DFT results

formula, space group, theory, remark, net spin moment [μB per atom]
Pb3Ta2S4, #166, vdW-DF3-opt2, -, 0.00
CsCuHfS3, #63, r2SCAN+rVV10, -, 0.00
HfNiCu2, #59, DFT (r2SCAN), -, 0.00
Al3AsP2, #157, r2SCAN+rVV10, -, 0.00
NaSr3AlAs2Se2, #10, r2SCAN+rVV10, -, 0.00
ordered K0.5Na0.5Ir2ZnGe2, #99, r2SCAN+rVV10, -, 0.00
LaBC7, Cmcm, DFT (r2SCAN), -, 0.00
W2Ni7Pd, #12, DFT (r2SCAN), -, 0.00
NaBaZrSbO6, P4/nmm, DFT (r2SCAN), -, 0.00
Ag11V12IF72, #10, DFT (r2SCAN), -, 0.00
Ge2NbN2, #194, DFT (r2SCAN), -, 0.00
BaPtGe, P-6m2, DFT (r2SCAN), -, 0.06
NaBaB3O6, #20, DFT (r2SCAN), -, 0.00
LaBiO3, #12, LAK, -, 0.00
NbN, #221, DFT (r2SCAN), -, 0.00
RbSc3Ta2W2O16, P2/c, hybrid DFT (HSE06), -, 0.00
LiBeB5As, #64, r2SCAN+rVV10, -, 0.00
CaYNi4, #216, DFT (r2SCAN), -, 0.05
Pt5Au3Zn4, #10, DFT (r2SCAN), -, 0.00
Rh4GeAs3, #6, DFT (r2SCAN), -, 0.00
MnNi2Pd3, #164, DFT (r2SCAN), -, 1.10
CsSc18As12Te9, #189, DFT (r2SCAN), -, 0.00
RuW17S36, #38, r2SCAN+rVV10, -, 0.00
Hf3Pt3In2Sb, #44, DFT (PBEsol), -, 0.00
K3Mo4O12, #148, r2SCAN+U, the magnetic order is undecided, 0.16
Na2BaCuGaSi3, #31, DFT (r2SCAN), -, 0.00
ZnS2, Pa-3, hybrid DFT (HSE06), -, 0.00
Nb3Ir2PtAl2Sb, #119, r2SCANh, -, 0.00
Ba6Hf3O10(O2)2, #15, r2SCAN+rVV10, -, 0.00
Au2Cr3O12, I41/a, r2SCAN+U, -, 0.00
Cu2ZnSnSe2S2, #42, DFT (r2SCAN), -, 0.00
Ba3AuO4, #139, r2SCAN+rVV10, -, 0.00